First-principles data

compound	symmetry	functional	result
Cs3AgTe2O8	P-3m1	r²SCAN	density-of-states mass of conduction electrons 0.47 mₑ; effective density of states in the conduction band at 300 K 8.2e+18 per cm³; energy difference between the first and second conduction bands 1.13 eV; effective mass of a hole (m*h) 6.9 mₑ; hole density-of-states effective mass 18 mₑ; hole effective density of states (Nv) at 300 K 2e+21 per cm³
monoclinic Al2PuCmO6	Cm	r²SCAN	density-of-states mass of conduction electrons 6.2 mₑ; effective density of states in the conduction band at 300 K 3.9e+20 per cm³; separation between the lowest conduction band and the next one of the same spin 0.01 eV; energy distance to the bottom of the conduction band of opposite spin 1.16 eV; effective mass of a hole (m*h) 5.3 mₑ; hole density-of-states effective mass 3.7 mₑ
monoclinic CaTb2Te4	P2/m	r2SCAN+rVV10	density-of-states mass of conduction electrons 0.55 mₑ; effective density of states in the conduction band at 300 K 1e+19 per cm³; energy difference between the first and second conduction bands 0.11 eV; effective mass of a hole (m*h) 0.52 mₑ; hole density-of-states effective mass 0.80 mₑ; hole effective density of states (Nv) at 300 K 1.8e+19 per cm³
cubic Ba3WO6	Fm-3m	r²SCAN	density-of-states mass of conduction electrons 1.7 mₑ; effective density of states in the conduction band at 300 K 5.6e+19 per cm³; energy difference between the first and second conduction bands 1.12 eV; effective mass of a hole (m*h) 3.5 mₑ; hole density-of-states effective mass 13 mₑ; hole effective density of states (Nv) at 300 K 1.2e+21 per cm³
atacamite-type Cd2(OH)3Cl	-	r²SCAN	density-of-states mass of conduction electrons 0.38 mₑ; effective density of states in the conduction band at 300 K 5.9e+18 per cm³; energy difference between the first and second conduction bands 1.90 eV; effective mass of a hole (m*h) 2.6 mₑ; hole density-of-states effective mass 2.6 mₑ; hole effective density of states (Nv) at 300 K 1.1e+20 per cm³
tetragonal FeAuBr4	P-42c	r2SCAN+U+rVV10	density-of-states mass of conduction electrons 5.6 mₑ; effective density of states in the conduction band at 300 K 3.4e+20 per cm³; separation between the lowest conduction band and the next one of the same spin 0.01 eV; effective mass of a hole (m*h) 2.1 mₑ; hole density-of-states effective mass 1.8 mₑ; hole effective density of states (Nv) at 300 K 6e+19 per cm³
monoclinic K3PrPm2O6	C2/m	r²SCAN	density-of-states mass of conduction electrons 1.5 mₑ; effective density of states in the conduction band at 300 K 4.7e+19 per cm³; energy difference between the first and second conduction bands 0.63 eV; effective mass of a hole (m*h) 3.1 mₑ; hole density-of-states effective mass 6.2 mₑ; hole effective density of states (Nv) at 300 K 3.9e+20 per cm³
hexagonal RbZnF3	-	r²SCAN	density-of-states mass of conduction electrons 0.48 mₑ; effective density of states in the conduction band at 300 K 8.3e+18 per cm³; energy difference between the first and second conduction bands 0.60 eV; effective mass of a hole (m*h) 6.2 mₑ; hole density-of-states effective mass 18 mₑ; hole effective density of states (Nv) at 300 K 2e+21 per cm³
K2FeBr4	P-1	r2SCAN+U+rVV10	density-of-states mass of conduction electrons 25 mₑ; effective density of states in the conduction band at 300 K 3.1e+21 per cm³; separation between the lowest conduction band and the next one of the same spin 0.00 eV; effective mass of a hole (m*h) 44 mₑ; hole density-of-states effective mass 17 mₑ; hole effective density of states (Nv) at 300 K 1.7e+21 per cm³
monoclinic K5Mo4O14F	C2/c	r²SCAN	density-of-states mass of conduction electrons 7.2 mₑ; effective density of states in the conduction band at 300 K 4.8e+20 per cm³; energy difference between the first and second conduction bands 0.00 eV; effective mass of a hole (m*h) 18 mₑ; hole density-of-states effective mass 11 mₑ; hole effective density of states (Nv) at 300 K 9.2e+20 per cm³
tetragonal MgTiMoO6	P42nm	r²SCAN	density-of-states mass of conduction electrons 4.4 mₑ; effective density of states in the conduction band at 300 K 2.3e+20 per cm³; energy difference between the first and second conduction bands 0.37 eV; effective mass of a hole (m*h) 2.1 mₑ; hole density-of-states effective mass 2.2 mₑ; hole effective density of states (Nv) at 300 K 8.3e+19 per cm³
rhombohedral Cs3Tb3NpS8	R-3m	r2SCAN+rVV10	density-of-states mass of conduction electrons 7.0 mₑ; effective density of states in the conduction band at 300 K 4.7e+20 per cm³; separation between the lowest conduction band and the next one of the same spin 0.02 eV; effective mass of a hole (m*h) 12 mₑ; hole density-of-states effective mass 9.1 mₑ; hole effective density of states (Nv) at 300 K 6.9e+20 per cm³
LaTiO2N	I212121	r²SCAN	density-of-states mass of conduction electrons 1.6 mₑ; effective density of states in the conduction band at 300 K 5.3e+19 per cm³; energy difference between the first and second conduction bands 0.01 eV; effective mass of a hole (m*h) 1.0 mₑ; hole density-of-states effective mass 3.0 mₑ; hole effective density of states (Nv) at 300 K 1.3e+20 per cm³
triclinic C12H14Cl2O5S	P-1	r2SCAN+rVV10	density-of-states mass of conduction electrons 5.9 mₑ; effective density of states in the conduction band at 300 K 3.6e+20 per cm³; energy difference between the first and second conduction bands 0.50 eV; effective mass of a hole (m*h) 12 mₑ; hole density-of-states effective mass 8.7 mₑ; hole effective density of states (Nv) at 300 K 6.5e+20 per cm³
monoclinic Pb2VF8	C2/m	r2SCAN+U	density-of-states mass of conduction electrons 19 mₑ; effective density of states in the conduction band at 300 K 2.2e+21 per cm³; separation between the lowest conduction band and the next one of the same spin 0.00 eV; effective mass of a hole (m*h) 7.7 mₑ; hole density-of-states effective mass 7.3 mₑ; hole effective density of states (Nv) at 300 K 5e+20 per cm³
monoclinic KNaCdO2	C2/m	r²SCAN	density-of-states mass of conduction electrons 0.40 mₑ; effective density of states in the conduction band at 300 K 6.3e+18 per cm³; energy difference between the first and second conduction bands 1.74 eV; effective mass of a hole (m*h) 2.9 mₑ; hole density-of-states effective mass 5.7 mₑ; hole effective density of states (Nv) at 300 K 3.4e+20 per cm³
monoclinic ZrSn2Br8	C2/m	r2SCAN+rVV10	density-of-states mass of conduction electrons 1.8 mₑ; effective density of states in the conduction band at 300 K 6.1e+19 per cm³; energy difference between the first and second conduction bands 0.35 eV; effective mass of a hole (m*h) 2.1 mₑ; hole density-of-states effective mass 5.5 mₑ; hole effective density of states (Nv) at 300 K 3.3e+20 per cm³
monoclinic SrSn(AsO4)2	C2/m	r²SCAN	density-of-states mass of conduction electrons 0.46 mₑ; effective density of states in the conduction band at 300 K 7.9e+18 per cm³; energy difference between the first and second conduction bands 2.38 eV; effective mass of a hole (m*h) 2.5 mₑ; hole density-of-states effective mass 3.4 mₑ; hole effective density of states (Nv) at 300 K 1.6e+20 per cm³
LaNbO4	I41/a	r²SCAN	density-of-states mass of conduction electrons 10 mₑ; effective density of states in the conduction band at 300 K 8.1e+20 per cm³; energy difference between the first and second conduction bands 0.00 eV; effective mass of a hole (m*h) 3.3 mₑ; hole density-of-states effective mass 11 mₑ; hole effective density of states (Nv) at 300 K 9.6e+20 per cm³
monoclinic HgOsBr6	C2/c	r2SCAN+rVV10	density-of-states mass of conduction electrons 3.7 mₑ; effective density of states in the conduction band at 300 K 1.8e+20 per cm³; separation between the lowest conduction band and the next one of the same spin 0.00 eV; effective mass of a hole (m*h) 1.4 mₑ; hole density-of-states effective mass 4.2 mₑ; hole effective density of states (Nv) at 300 K 2.2e+20 per cm³
cubic Cs2RbAlCl6	Fm-3m	r2SCAN+rVV10	density-of-states mass of conduction electrons 0.41 mₑ; effective density of states in the conduction band at 300 K 6.6e+18 per cm³; energy difference between the first and second conduction bands 0.89 eV; effective mass of a hole (m*h) 3.7 mₑ; hole density-of-states effective mass 12 mₑ; hole effective density of states (Nv) at 300 K 1e+21 per cm³
tetragonal Rb2TlAlO4	I-4	r²SCAN	density-of-states mass of conduction electrons 0.51 mₑ; effective density of states in the conduction band at 300 K 9.2e+18 per cm³; energy difference between the first and second conduction bands 3.94 eV; effective mass of a hole (m*h) 10 mₑ; hole density-of-states effective mass 20 mₑ; hole effective density of states (Nv) at 300 K 2.3e+21 per cm³
beta-NaVO3	Pnma	r²SCAN	density-of-states mass of conduction electrons 10 mₑ; effective density of states in the conduction band at 300 K 8.3e+20 per cm³; energy difference between the first and second conduction bands 0.00 eV; effective mass of a hole (m*h) 9.0 mₑ; hole density-of-states effective mass 15 mₑ; hole effective density of states (Nv) at 300 K 1.5e+21 per cm³
monoclinic Tl2RuBr2Cl4	C2/m	r2SCAN+rVV10	density-of-states mass of conduction electrons 2.4 mₑ; effective density of states in the conduction band at 300 K 9.4e+19 per cm³; separation between the lowest conduction band and the next one of the same spin 0.08 eV; effective mass of a hole (m*h) 2.7 mₑ; hole density-of-states effective mass 3.9 mₑ; hole effective density of states (Nv) at 300 K 1.9e+20 per cm³
neodymium orthoferrite (NdFeO3)	-	r2SCAN+U	density-of-states mass of conduction electrons 4.1 mₑ; effective density of states in the conduction band at 300 K 2.1e+20 per cm³; separation between the lowest conduction band and the next one of the same spin 0.02 eV; effective mass of a hole (m*h) 1.5 mₑ; hole density-of-states effective mass 2.0 mₑ; hole effective density of states (Nv) at 300 K 7.2e+19 per cm³
monoclinic KAcZnS3	P21/m	r2SCAN+rVV10	density-of-states mass of conduction electrons 0.55 mₑ; effective density of states in the conduction band at 300 K 1e+19 per cm³; energy difference between the first and second conduction bands 0.08 eV; effective mass of a hole (m*h) 2.3 mₑ; hole density-of-states effective mass 3.9 mₑ; hole effective density of states (Nv) at 300 K 1.9e+20 per cm³
monoclinic CsTi3O(PO4)(P2O7)2	Cm	r²SCAN	density-of-states mass of conduction electrons 15 mₑ; effective density of states in the conduction band at 300 K 1.4e+21 per cm³; energy difference between the first and second conduction bands 0.00 eV; effective mass of a hole (m*h) 5.2 mₑ; hole density-of-states effective mass 7.0 mₑ; hole effective density of states (Nv) at 300 K 4.6e+20 per cm³
orthorhombic KBiHg2F8	Pmmm	r²SCAN	density-of-states mass of conduction electrons 1.2 mₑ; effective density of states in the conduction band at 300 K 3.4e+19 per cm³; energy difference between the first and second conduction bands 1.23 eV; effective mass of a hole (m*h) 3.6 mₑ; hole density-of-states effective mass 6.1 mₑ; hole effective density of states (Nv) at 300 K 3.7e+20 per cm³
Cs4OsO4	I4/m	r²SCAN	density-of-states mass of conduction electrons 13 mₑ; effective density of states in the conduction band at 300 K 1.2e+21 per cm³; separation between the lowest conduction band and the next one of the same spin 0.54 eV; effective mass of a hole (m*h) 34 mₑ; hole density-of-states effective mass 18 mₑ; hole effective density of states (Nv) at 300 K 1.9e+21 per cm³
triclinic AgCoPO4	P-1	r2SCAN+U	density-of-states mass of conduction electrons 0.56 mₑ; effective density of states in the conduction band at 300 K 1e+19 per cm³; separation between the lowest conduction band and the next one of the same spin 0.70 eV; effective mass of a hole (m*h) 4.1 mₑ; hole density-of-states effective mass 4.3 mₑ; hole effective density of states (Nv) at 300 K 2.2e+20 per cm³
trigonal La2TeO6	P321	r²SCAN	density-of-states mass of conduction electrons 1.0 mₑ; effective density of states in the conduction band at 300 K 2.7e+19 per cm³; energy difference between the first and second conduction bands 0.17 eV; effective mass of a hole (m*h) 5.3 mₑ; hole density-of-states effective mass 4.3 mₑ; hole effective density of states (Nv) at 300 K 2.3e+20 per cm³
orthorhombic CaEr2S4	Pnma	r²SCAN	density-of-states mass of conduction electrons 0.56 mₑ; effective density of states in the conduction band at 300 K 1.1e+19 per cm³; energy difference between the first and second conduction bands 0.27 eV; effective mass of a hole (m*h) 0.81 mₑ; hole density-of-states effective mass 1.3 mₑ; hole effective density of states (Nv) at 300 K 3.7e+19 per cm³